Computed values

Crystal & Symmetry & System & Method & Result \\
\hline
Ta2PdS6 & C2/m & W substituting for Ta, 1 in 6 & r2SCAN+SOC & electronic density of states near the Fermi level (within about 0.4 eV) 0.157 states/eV per atom \\
Ga$_{11}$Ti$_{5}$ & P4mm & - & r2SCAN+D3(BJ) & electronic density of states near the Fermi level (within about 0.4 eV) 0.365 states/eV per atom \\
CaSe$_{4}$Sn$_{3}$ & Pm$\bar{3}$m & - & PBEsol & Hill shear modulus 29.50 GPa; VRH-averaged elastic modulus E 75.08 GPa; Voigt-Reuss-Hill Poisson ratio ν$_{VRH}$ 0.273; aggregate compressional wave velocity V$_{P}$ 4.092 km s⁻¹; speed of sound (shear waves, polycrystal) 2.288 km s⁻¹; Debye temperature derived from elastic moduli 255.2 K \\
IrRhTi$_{2}$ & Cmcm & - & r2SCAN+D3(BJ)-ATM & calculated E$_{gap}$ 0.00 eV \\
MoN$_{2}$Ti$_{3}$(110) slab & C2/m & thickness t = 11.3 Å & PBEsol & work function 3.39 eV \\
Cd$_{2}$HgMgS$_{4}$ & I$\bar{4}$2m & substitutional P impurity at the S site, 1 of 16 replaced & r2SCAN & energy of substitution 2.58 eV \\
kesterite-type copper zinc tin sulfide & - & substitutional Bi impurity at the Sn site, 1 of 5 replaced & r2SCAN & total spin moment per cell 0.924 μB; highest spin moment of any atom 0.085 μB \\
AgI$_{2}$Tl(100) slab & I4/mcm & thickness t = 4.1 Å & PBEsol & calculated E$_{gap}$ 1.97 eV \\